| crystal | space group | system | method | result | observed |
|---|---|---|---|---|---|
| CaSb2O4 | P42/mbc, #135 | - | DFT-r2SCAN | theoretical density 4.40 g/cm^3; energy above the lowest-energy combination of other phases 52 meV/atom; cohesive energy Ec 4.62 eV/atom | - |
| PbCuOTe | P4/nmm | - | DFT-r2SCAN | theoretical density 7.70 g/cm^3; energy above the lowest-energy combination of other phases 14 meV/atom; cohesive energy Ec 3.62 eV/atom; DOS at EF 0.32 per eV per atom | - |
| Nb4Li2O11 | R3c, #161 | - | DFT-HSE06 | calculated Eg 4.78 eV | - |
| Cs2GeO3 | P63, #173 | (10-10) surface | DFT-PBEsol | surface energy γ 0.14 J m⁻² | - |
| Sc4SbS3 | P63/mmc, #194 | - | DFT-r2SCAN | shear modulus G 57 GPa; E-modulus 143 GPa | - |
| MgBeSiO4 | R3 | - | DFT-r2SCAN | net spin moment 0.00 μB/atom | - |
| CuLiK3SiAs3 | P21/m, #11 | - | r2SCAN with independent particles and HSE06's gap | electronic contribution to the relative permittivity at the independent-particle level 7.54; maximum theoretical power conversion efficiency (PCE) of a solar absorber layer 500 nm thick 19.8 %; abs. coeff. (589 nm) 19.07 per μm | - |
| Al2TiO5 | Pnma | - | DFT-r2SCAN | formation energy -3.23 eV/atom | Al2TiO5 (rhomb, Cmcm): formation enthalpy = -2607.1 kJ/mol, or -3.3776 eV/atom (298 K) |